First-principles data

| compound | symmetry | functional | remark | mixing energy relative to Al₂InB₃Sb₆ and Al₂InB₃As₆ in the Cm structure [meV atom⁻¹] |
|---|---|---|---|---|
| Al₂InB₃Sb₃As₃ | Cm, #8 | WC | doubtful: it includes the strain energy of another functional's geometry | 78.35 |